Simulation summary

formula & symmetry & case & theory & remark & result \\
\hline
ZnCl$_2$(s) & Pna21 & etch reaction ZnCl2(s) + 2 CO(g) → ZnCl2(CO)2(g) & RPBE//r²SCAN+rVV10 & only r2SCAN+rVV10 has a lab check's verdict & total reaction energy per atom removed 0.42 eV \\
bare Ru(0001) slab & - & reaction Hf(MeCp)2Me(OMe) → C14H19HfO* + H* (by C-H scission; Hf(MeCp)2Me(OMe) = methoxo(methyl)bis(methylcyclopentadienyl)hafnium) at a full inhibitor layer of butanal (bound by butanal → C4H7O* + ½ H2; 3.8 per nm²), less one molecule per cell,, 1.57 nm² supercell, gas pressure 10 Pa & transition-state theory on rev-vdW-DF2//r²SCAN+rVV10 & not checked against measurements; assumes that the H is carried off; with estimated vibrations & base-10 logarithm of the per-site net rate in s⁻¹ at 150 °C, assuming no competing reactions -4.5; base-10 logarithm of the per-site net rate in s⁻¹ at 250 °C, assuming no competing reactions -4.5; base-10 logarithm of the per-site net rate in s⁻¹ at 350 °C, assuming no competing reactions -4.5 \\
wurtzite GaN with Sr on 16.7% of the cation sites and Ge on 16.7% of the cation sites & - & stress-free, one quasi-random Ga32Sr8Ge8N48 cell, single domain & GGA-PBEsol & not checked against measurements; linear only in small strains & e$_{31}$ -0.49 C/m²; e$_{15}$ -0.30 C/m²; effective thin-film piezoelectric coefficient e$_{31}$,f -0.43 C/m² \\
amorphous In-Ga-Zn oxide (In:Ga:Zn = 1:3:2) & - & In atom (neighbours O at 2.08, 2.13 and 2.13 Å; nearest metal Ga at 3.01 Å; 1.65 Å from the defect) with the most spin in its sphere at an O vacancy (charge +1; the missing O was bonded to 2 In, 1 Ga and 1 Zn; nearest metals In at 1.7 Å, Ga at 1.8 Å, Zn at 2.6 Å, In at 2.6 Å and Ga at 3.7 Å) & LAK on r²SCAN geometries & a learned potential made the glass; this form is never the stable one in HSE06 & local s spin magnetization inside the PAW sphere 0.102 electrons; atomic p spin population (PAW sphere) 0.095 electrons; l = 2 spin population in the atom's PAW augmentation sphere 0.005 electrons \\
reactant complex of the gas-phase abstraction Co(tmeda)Cl2 + H → Co(CH3N(CH2)CH2CH2N(CH3)CH3)Cl2 + H2 & - & triplet; tmeda: tetramethylethylenediamine & ωB97X-D3(BJ) & - & interatomic distance R(C-H) for the bond cleaved during the reaction 1.10 angstrom; Mayer bond order for the carbon–hydrogen bond that undergoes cleavage in the reaction 0.95; H–H distance (bond formed in the reaction) 2.56 angstrom; MBO(H–H) for the bond made in the reaction 0.00 \\
gas-phase reaction HfEt(NMe2)3 → HfEt(NMe2)2 + NMe2 & - & - & ωB97M-V//PBE0-D3(BJ) & not checked against measurements & bond dissociation enthalpy at 298 K 408.2 kJ mol⁻¹; free energy change ΔG for the reaction at 298 K, 1 bar 350 kJ mol⁻¹; free energy change ΔG for the reaction at 500 K, 1 bar 310 kJ mol⁻¹; free energy change ΔG for the reaction at 700 K, 1 bar 271 kJ mol⁻¹ \\
Hf(NEt2)4 adsorbed on α-cristobalite SiO2(101) with 2.4 OSiMe3 and 2.4 OH per nm² & - & adsorbed as the whole molecule, 0.61 per square nanometre & ωB97M-V//r²SCAN+rVV10 & not checked against measurements; one of several forms of this termination & adsorption energy (negative if bound) -1.10 eV \\
gaseous InMe2(OtBu) & - & name: (tert-butoxo)dimethylindium & ωB97M-V//ωB97X-D3(BJ) & - & O 2p contribution to the hole orbital after ionisation without geometry relaxation 72 %; C 2p contribution to the hole orbital after ionisation without geometry relaxation 17 %; RMS radius of the vertically ionized orbital 1.4 angstrom \\
the aqueous cleavage of the Si-O bond of Si(OH)2F-OSiH3 (a cluster model of SiO2) by acid hydrolysis with H3O⁺ & - & 6 further explicit waters, etchant at 1 mol/L, associative path & r²SCAN-D4/SMD//B3LYP-D4 & this method missed its lab check; probably too high, as the hydronium must stay beside the bond & product-complex free energy at 25 °C, referenced to the free reactants 28.1 kJ mol⁻¹ \\
Cl_O defect in a-In-Ga-Zn-O with a cation ratio of In:Ga:Zn = 2:3:1 & - & O site, pre-defect bonds 1.84/1.87 Å to Ga and 2.07 Å to In, E$_F$ = E$_C$, vs. ½Cl$_2$ and ½O$_2$ & HSE & a learned potential made the glass; not checked against measurements; one site in one model & formation energy at charge +1 2.41 eV \\
titanium mononitride (TiN) & Fm$\bar{3}$m & Pt-on-Ti substitution (Pt$_{Ti}$) & r²SCAN & not checked against measurements & solution energy of Pt relative to bulk Pt and bulk Ti 7.50 eV \\
amorphous InGaZnO4 of low density (4.75 g/cm³) & - & Zn atom (bonded to 4 O at 1.92 to 2.10 Å), defect-free, quenched sample 3 & HSE06 on r²SCAN geometries & such values missed their lab check; a learned potential made the glass & ⁶⁷Zn NQCC (C_Q) 22.4 MHz \\
aqueous cleavage of the In-O bond of In(OH)2(H2O)-OZn(OH)(H2O)2 (a cluster model of an oxide of In, Ga, Zn or Sn, such as IGZO or ITO) by H3PO4 & - & 3 added explicit waters, c(etchant) = 1 mol/L, via initial addition of the new group to the metal & PBE0-D3(BJ)/SMD//B3LYP-D4 & this method missed its lab check; in ωB97M-V/SMD it lies below a neighboring minimum, so is no barrier from that side; includes the metal's uptake of water; the metal may hold too few waters; forms with a further bridge, which can be much lower, were left out & ΔG(separated reactants → TS2) at 25 °C (H transfer) -61.6 kJ mol⁻¹ \\
the reaction SiClF2* → SiF2* + Cl* on Si-terminated CoSi2(111) & - & - & optB88-vdW//rev-vdW-DF2 & not checked against measurements & Δ$_r$E for separately adsorbed species 0.32 eV \\
hydroxylated rutile-SnO$_2$(110) carrying 4.7 terminal OH nm⁻² and 4.7 bridging OH nm⁻² & - & reaction O-H* + O-InMe2* → (O)2InMe* + CH4 (later ligand exchange; following O-H* + InMe3 → O-InMe2* + CH4; the grafted In is bonded to one O and one OH of the surface), 1.29 nm² surface cell & HSE06-D3(BJ)//r²SCAN+rVV10 & r2SCAN+rVV10 missed its lab check on barriers; sensitive to the slab's thickness & E$_a$ 1.28 eV; barrier for the back reaction of the adsorbed products 1.70 eV \\
surface reaction Ta(CH$_3$)$_3$Cl$_2$(ads) + Al(CH$_3$)$_3$(ads) → Al(CH$_3$)$_3$Cl(ads) + Ta(CH$_3$)$_3$Cl(ads) on Al-terminated Al$_3$Ta(110) & - & - & harmonic transition-state theory on rev-vdW-DF2 & this method missed its lab check on barriers; an adsorbed state has a lower form, perhaps behind a barrier; DFT didn't follow the whole path & log10 k$_{fwd}$ (s⁻¹ per site, unit coverages) at 200 °C 7.8; log10 k$_{fwd}$ (s⁻¹ per site, unit coverages) at 300 °C 8.4; log10 k$_{fwd}$ (s⁻¹ per site, unit coverages) at 400 °C 8.8 \\